DFT results

Co2ZnCd2MgO6 (Cm, no. 8) by DFT (PBE) (remark: doubtful) -> density of states within about 0.4 eV of the Fermi level 0.335 states/eV per atom
ordered Sc0.6In0.4N (Immm, no. 71) by DFT (PBEsol) -> hole mass (harmonic mean over directions) 0.526 m_e
ZrHfPb2O6 (R3m, no. 160) by DFT (PBEsol) -> lattice constant a 5.849 Å, lattice constant c 14.54 Å
galena (PbS) (Fm-3m), (001) surface, 5.9 Å film by HSE06@PBE -> ionization energy 4.7 eV; vs measured: PbS (Fm-3m): ionisation energy 5 eV (photoemission threshold)
SnIn3 (Cmmm, no. 65), cadmium-for-indium substitution (Cd_In) (next to 10 In and 2 Sn), on 1 of 24 sublattice sites by DFT (PBE) (remark: doubtful) -> substitution energy 0.0 eV
Ti3Ta (Fm-3m, no. 225) by DFT-LDA (remark: doubtful) -> volume 16 Å³/atom
(11-20) ordered PbS0.8Se0.2 surface (R-3m, no. 166), 4.3 Å thick by DFT (PBE) -> computed smallest direct gap 1.744 eV
Co2FeAl (Fm-3m), (110) surface, 6.0 Å film by DFT (PBEsol) -> surface energy 2.6 J/m2